compound & system & method & remark & result \\
\hline
the aqueous cleavage of the Si-N bond of SiF3-N(SiH3)2 (a cluster model of silicon nitride) by HF & 3 further explicit waters, etchant at 1 mol/L, associative path & ωB97M-V/C-PCM//B3LYP-D4 & this method missed its lab check & free energy of the pre-reaction complex with respect to the isolated reactants at 25 °C 32.9 kJ mol⁻¹; Gibbs free energy of the first transition state (Si-F bond formation and 2 H transfers) relative to the separated reactants at 25 °C 44.6 kJ mol⁻¹; Gibbs free energy at 25 °C of adduct intermediate Int1 referenced to the infinitely separated reactants 19.3 kJ mol⁻¹; Gibbs energy ΔG of transition state 2 (transfer of hydrogen) relative to the infinitely separated reactants at 25 °C 33.6 kJ mol⁻¹; G(INT2, adduct) − G(separated reactants) at 25 °C 4.3 kJ mol⁻¹; Gibbs free energy of TS3 (Si-O bond formation) relative to the separated reactants at 25 °C 17.7 kJ mol⁻¹ \\
the aqueous cleavage of the Si-O bond of Si(OH)3-OAl(OH)3⁻ (a cluster model of a silicate of Al) by HF2⁻ & 3 further explicit waters, etchant at 1 mol/L, associative path & ωB97M-V/C-PCM//B3LYP-D4 & this method missed its lab check; continuum solvation is poor at so high a charge; includes the metal's uptake of water; the metal may hold too few waters; forms with a further bridge, which can be much lower, were left out & free energy of the pre-reaction complex with respect to the isolated reactants at 25 °C 6.0 kJ mol⁻¹; activation free energy from the separated reactants to the first transition state (Si–F bond formation) at 25 °C 56.3 kJ mol⁻¹; Gibbs free energy at 25 °C of adduct intermediate Int1 referenced to the infinitely separated reactants 54.9 kJ mol⁻¹; Gibbs free energy of TS2 (2 H transfers) relative to the separated reactants at 25 °C 58.8 kJ mol⁻¹; G(INT2, adduct) − G(separated reactants) at 25 °C 34.1 kJ mol⁻¹; Gibbs free energy of TS3 (Si-O bond cleavage) relative to the separated reactants at 25 °C 40.9 kJ mol⁻¹ \\
Ge–Si bond-breaking step for Ge(OSiH$_3$)$_2$(SiH$_3$)-SiH$_3$ + HF$_2$⁻ in aqueous solution (cluster model of the SiGe underlying the native oxide) & 3 additional explicit H₂O, etchant at 1 mol L⁻¹, associative reaction path & PBE0-D3(BJ)/SMD//B3LYP-D4 & this method missed its lab check & free energy of the pre-reaction complex with respect to the isolated reactants at 25 °C 32.1 kJ mol⁻¹; Gibbs free energy at 25 °C of adduct intermediate Int1 referenced to the infinitely separated reactants 36.1 kJ mol⁻¹; G(INT2) − G(separated reactants) at 25 °C (bond broken, new group on the center) 137.0 kJ mol⁻¹; Gibbs free energy of the product complex relative to the separated reactants at 25 °C -2.9 kJ mol⁻¹ \\
water attack on cluster-modeled SiO$_2$ (Si(OH)$_3$-OSiH$_3$) with Si-O bond rupture in aqueous solution & 3 additional explicit water molecules, pure water, associative mechanism & LC-ωPBE-D3(BJ)/SMD//B3LYP-D4 & this method missed its lab check & free energy of the pre-reaction complex with respect to the isolated reactants at 25 °C 11.5 kJ mol⁻¹; Gibbs free energy at 25 °C of adduct intermediate Int1 referenced to the infinitely separated reactants 57.2 kJ mol⁻¹; G(INT2, adduct) − G(separated reactants) at 25 °C 84.4 kJ mol⁻¹; Int3 adduct free energy vs. free reactants (25 °C) 75.4 kJ mol⁻¹; Gibbs free energy of the fourth transition state (Si-O bond cleavage) relative to the separated reactants at 25 °C 79.7 kJ mol⁻¹; Gibbs free energy of the product complex relative to the separated reactants at 25 °C 25.7 kJ mol⁻¹ \\